Computed values

The 193Ir Mössbauer spectrum of Y2FeRh2Ir2B4 (space group Fmmm) was studied in r2SCAN, where its Ir quadrupole splitting equals 4.28 mm/s, its Vzz(Ir) equals 25.7 ×10²¹ V/m² and its EFG asymmetry parameter η at the Ir site equals 0.71.
barium strontium bismuth oxide (BaSr3Bi2O) (space group I4mm, no. 107) was studied in HSE06 with spin–orbit coupling, where its electrical conductivity per relaxation time σ/τ of the undoped material at 300 K equals 2.7e-06 ×10¹⁸ per Ω m s.
AgCuIn2Te2Se2 (space group C2, no. 5) was studied in GW (G0W0@HSE06), where its calculated band gap Eg equals 1.06 eV.
intermetallic Sc2ZrFe (space group Imm2, no. 44) was studied in r2SCAN, where its mean spins by Hirshfeld partitioning (Fe) equals 1.40 μB.
Within r²SCAN shifted to the HSE06 gap, cadmium platinum oxide (CdPt3O6) (space group Cmmm, no. 65) is found to have an α_dir(589 nm) of 7.4 per μm.
Within HSE06, a tellurium antisite on the tungsten site in 2H-WTe2 is found to have a (1+/0) charge transition level above the VBM of 0.27 eV, a (1+/0) charge transition level below the CBM of 0.97 eV, a (0/1-) charge transition level above the VBM of 0.77 eV, a (0/1-) charge transition level below the CBM of 0.47 eV, a (1-/2-) charge transition level above the VBM of 0.88 eV and a (1-/2-) charge transition level below the CBM of 0.36 eV.
iron ruthenium silicide (FeRuSi2) (space group P4/mmm, no. 123) was studied in r2SCAN (remark: The state that began with all its spins parallel lies 14 meV per spin above this order in r2SCAN, which is far less than in the model. So its spins don't follow the model, and none of these values can be relied on), where its Weiss temperature θW equals -115 K.
intermetallic Zr3Ti2Pt3 (space group P63/mcm, no. 193) was studied in r2SCAN, where its Vzz(Pt) equals -11.9 ×10²¹ V/m² and its EFG asymmetry parameter η at the Pt site equals 0.55.
ordered CuIn0.5Al0.5Te2 (space group I-42m, no. 121) was studied in r²SCAN+rVV10 and r²SCAN, where its hole polaron effective mass equals 0.50 m_e.
Within r2SCAN, intermetallic Ca2CuAu3Ga4 (space group P-4m2, no. 115) is found to have a modulus of rigidity of 19.1 GPa, a Young's modulus of 53.2 GPa, a Poisson's ratio of 0.39 and a universal elastic anisotropy index of 0.50.
Within HSE06 with spin–orbit coupling, bismuth copper sulfide (Bi3CuS5) (space group C2/m, no. 12) is found to have a thermoelectric power of the undoped crystal along its least conducting principal axis at 900 K of -19 uV/K.
C14H17BF2N4 (space group P-1, no. 2) was studied in r²SCAN+rVV10 shifted to the HSE06 gap, where its 589 nm refractive index equals 1.11.
Within r2SCAN, ordered Sr3Ga0.5Al0.5 (space group I4/mmm, no. 139) is found to have a worst-axis resistivity scaling figure of merit ρ0 × λ of 493 ×10⁻¹⁶ Ω m².
intermetallic TiNiPd6 (space group P4/mmm, no. 123) was studied in r²SCAN with spin–orbit coupling, where its MAE/V equals -0.18 MJ/m³ and its magnetocrystalline anisotropy energy equals -0.13 meV per magnetic atom.
zinc osmium chloride (Zn2OsCl8) (space group P-1, no. 2) was studied in r²SCAN+rVV10, where its a-axis electron effective mass equals 4.5 m_e.
silver ruthenium oxide (AgRuO3) (space group R-3c, no. 167) was studied in r2SCAN, where its antiferromagnetic ordering temperature equals 129 K, its mean-field transition temperature TMF equals 380 K, its Weiss temperature θW equals -645 K, its magnon bandwidth equals 67 meV, its spin-wave velocity vsw (maximum) equals 20 km s⁻¹ and its magnon velocity (minimum) equals 8.4 km s⁻¹.
Gadolinium incorporated on the yttrium sublattice in potassium lithium yttrium fluoride (KLiYF5) (space group P21/c, no. 14) (in the growth that favours it most) was studied in r²SCAN with HSE06 band edges, where its formation energy with the Fermi level at midgap equals 0.11 eV.
A sulfur antisite on the bismuth site in Bi2OS2 (space group P4/nmm, no. 129) (site 2c at 0.25 0.25 0.63) was studied in HSE06, where its (1+/0) charge transition level above the VBM equals 0.56 eV, its (1+/0) charge transition level below the CBM equals 0.72 eV, its (0/1-) charge transition level above the VBM equals 0.73 eV and its (0/1-) charge transition level below the CBM equals 0.56 eV.
Within r2SCAN, intermetallic Ca2Ir2In3 (space group C2/m, no. 12) is found to have a magnitude of the Ir quadrupole coupling constant of 408 MHz and a max. NQR freq. (Ir) of 222 MHz.
Within r2SCAN, Hf2Bi (space group I4/mmm) is found to have a distance between the nearest hafnium and bismuth atoms of 3.10 Å.
Within G0W0@r²SCAN, Ag2MoI4O14 (space group C2/c, no. 15) (on the r2SCAN structure) is found to have a calculated band gap Eg of 3.98 eV.
Within r²SCAN+rVV10 with HSE06 band edges, Cmc21 Bi2SiO5(100) on F-43m GaAs(110) (remark: this method missed its lab check) is found to have a CBM of Bi2SiO5 relative to GaAs of -0.07 eV.
Within r²SCAN+rVV10 shifted to the HSE06 gap, C12H6N2S4 (space group P21/c, no. 14) is found to have a photovoltaic efficiency limit of a 0.5 μm film from direct optical transitions of 11.1 %.
Within r2SCAN, NASICON-type TlTi2(PO4)3 (at 300 K) is found to have a lattice thermal conductivity (κl) along [100] of 1.9 W m⁻¹ K⁻¹ and a lattice thermal conductivity along [010] of 1.9 W m⁻¹ K⁻¹.
Within r2SCAN, the 193Ir Mössbauer resonance in LaIrAsF (space group P4/nmm, no. 129) is found to have an Ir quadrupole splitting of -1.31 mm/s, a Vzz(Ir) of -8.52 ×10²¹ V/m² and an EFG asymmetry parameter η at the Ir site of 0.00.
Within r²SCAN with spin–orbit coupling, yttrium manganese carbide (Y5Mn2C7) (space group Cmmm, no. 65) is found to have a μ_orb of Mn (spins ∥ b) of -0.004 Bohr magnetons and a m_orb(Mn) for M ∥ c of 0.003 Bohr magnetons.
Within r2SCAN, AgRu(SO4)2 (space group C2/m, no. 12) (at 300 K) is found to have a median τph (heat carriers, lowest-κ direction) of 2.1 ps.
Within r²SCAN with spin–orbit coupling, Zr3Co2PtAl3 (space group P-62m) is found to have a m_orb(Co) for M ∥ c of 0.043 Bohr magnetons.
Within r2SCAN, the 197Au Mössbauer resonance in intermetallic SrAg2Au (space group Cmcm, no. 63) is found to have an Au quadrupole splitting of 1.95 mm/s, a Vzz(Au) of 18.3 ×10²¹ V/m² and an EFG asymmetry parameter η at the Au site of 0.15.
N-type carriers in sodium gallium chloride (NaGaCl4) (space group P212121, no. 19) was studied in r²SCAN with spin–orbit coupling, where its thermopower at 900 K for a doping level of 1e+21 cm⁻³ equals -51 uV/K.
La6SiP4 (space group Cmcm) was studied in r²SCAN+rVV10, where its E above hull equals 2 meV per atom, its density of states at the Fermi level equals 0.32 per eV per atom and its γ_bare equals 8.4 mJ/(mol K²).
The 197Au Mössbauer spectrum of YAu2Ga2 (space group I4/mmm) was studied in r2SCAN, where its Au quadrupole splitting equals -0.52 mm/s, its Vzz(Au) equals -4.91 ×10²¹ V/m² and its EFG asymmetry parameter η at the Au site equals 0.00.